- LiBeAs in P4/nmm: r2SCAN meta-GGA harmonic ρc_v(298 K) from r2SCAN 2.43 MJ/(m³·K)